* C (Fd-3m), N replacing C at the 90° Lomer dislocation, Burgers vector 1/2⟨110⟩, line along ⟨110⟩, glide plane (001), core structure: 5/7 ring, one defect per 10.1 Å of line: DFT-r2SCAN (remark: this method missed its lab check in Si; may be much too strong, as the cell's other dislocations add to the shear; the crystal between the cell's cores is strongly sheared) defect–dislocation interaction energy at E_F = E_g/2 above the VBM, attraction counted as positive, charge 0 at the core and +1 in bulk 1.96 eV, defect–dislocation interaction energy at defect charge q = +1, with attraction counted as positive 0.89 eV, defect–dislocation interaction energy at defect charge q = 0, with attraction counted as positive 2.57 eV, defect–dislocation interaction energy at defect charge q = -1, with attraction counted as positive 3.66 eV
* Ge (Fd-3m), substitutional Ti on the Ge site at the 30° Shockley partial dislocation, Burgers vector 1/6⟨112⟩, line along ⟨110⟩, glide plane (111), core structure: glide set, with its core atoms paired along the line, one defect per 16.1 Å of line: HSE06 on r2SCAN geometries (remark: the same calculation in r2SCAN missed its lab check in Si; an electronic state is unsure) segregation energy to the dislocation with E_F at VBM + 0.11 eV, sign chosen so that positive means attraction 0.88 eV, segregation energy to the dislocation with E_F at VBM + 0.61 eV, sign chosen so that positive means attraction 0.65 eV
* SiC (F-43m), Al interstitial at the Si-core Lomer dislocation, Burgers vector 1/2⟨110⟩, line along ⟨110⟩, glide plane (001), core structure: 5/7 ring, one defect per 12.3 Å of line: HSE06 on r2SCAN geometries (remark: the same calculation in r2SCAN missed its lab check in Si; the crystal between the cell's cores is strongly sheared) segregation energy to the dislocation with E_F at VBM + 0.34 eV, sign chosen so that positive means attraction 3.08 eV, segregation energy to the dislocation with E_F at VBM + 2.18 eV, sign chosen so that positive means attraction 5.85 eV
* Si (Fd-3m), interstitial vanadium atom at a 30° Shockley partial dislocation, Burgers vector 1/6⟨112⟩, line along ⟨110⟩, glide plane (111), core structure: glide set, with its core atoms paired along the line, one defect per 15.4 Å of line: HSE06 on r2SCAN geometries (remark: the same calculation in r2SCAN missed its lab check) segregation energy to the dislocation with E_F at VBM + 0.16 eV, sign chosen so that positive means attraction 0.15 eV, segregation energy to the dislocation with E_F at VBM + 1.11 eV, sign chosen so that positive means attraction 0.25 eV
* GaP (F-43m), Ga vacancy at the Ga core of the 30° Shockley partial, Burgers vector 1/6⟨112⟩, line along ⟨110⟩, glide plane (111), core structure: glide set, with its core atoms paired along the line, one defect per 15.4 Å of line: DFT-r2SCAN (remark: this method missed its lab check in Si) defect–dislocation interaction energy at defect charge q = 0, with attraction counted as positive 2.34 eV
* GaN (P6_3mc), As substituting for N at an undissociated basal screw dislocation, Burgers vector 1/3⟨11-20⟩, line along ⟨11-20⟩, core structure: shuffle set, in the middle of a six-membered ring, one defect per 12.7 Å of line: HSE06 on r2SCAN geometries (remark: the same calculation in r2SCAN missed its lab check in Si) defect–dislocation interaction energy at defect charge q = 0, with attraction counted as positive 1.35 eV
* Nb (Im-3m), substitutional W on the Nb site at the 1/2⟨111⟩ edge dislocation, Burgers vector b = 1/2⟨111⟩, ξ = ⟨112⟩, glide on (110), linear defect density of 1 per 8.0 Å: DFT-PBEsol (remark: the same calculation in r2SCAN missed its lab check in other metals; only the best place tried, as it's hardly bound or is repelled) defect–dislocation binding energy, positive for attraction -0.07 eV
* GaAs (F-43m), Fe_Ga at the perfect screw dislocation, Burgers vector 1/2⟨110⟩, line along ⟨110⟩, core structure: glide set, reconstructed with a double period, one defect per 16.0 Å of line: HSE06 on r2SCAN geometries (remark: the same calculation in r2SCAN missed its lab check in Si) segregation energy to the dislocation with E_F at VBM + 0.17 eV, sign chosen so that positive means attraction 0.79 eV, segregation energy to the dislocation with E_F at VBM + 1.16 eV, sign chosen so that positive means attraction 0.49 eV